Computed values

a freestanding HfO2 membrane with (111) faces and 5 cation layers, derived from the polar oIII polymorph (Pca2_1) (polarization along c, fluorine substituted for oxygen 2:1 on both surfaces, 2 O replaced per surface per 45 Å² cell) was studied in r2SCAN+rVV10 (remark: not checked against measurements; it may have no barrier to the lower form; only metastable), where its effective coordination number in cation layer 1, counted from the positively polarized surface equals 5.9, its effective coordination number in cation layer 2, counted from the positively polarized surface equals 6.6, its effective coordination number in cation layer 3, counted from the positively polarized surface equals 6.6, its effective coordination number in cation layer 4, counted from the positively polarized surface equals 6.5 and its effective coordination number in cation layer 5, counted from the positively polarized surface equals 6.0.

an unsupported (010) nanosheet comprising 6 cationic layers of antipolar Pbca-ZrO2 (planes indexed in a 10.1 × 5.3 × 5.1 Å lattice, strained by -3% along both in-plane axes, bare surfaces) was studied in r2SCAN+rVV10 (remark: not checked against measurements), where its effective co-ordination number of cation layer 1, counting inwards from each face and averaging the two equals 4.9, its effective co-ordination number of cation layer 2, counting inwards from each face and averaging the two equals 6.4 and its effective co-ordination number of cation layer 3, counting inwards from each face and averaging the two equals 6.6.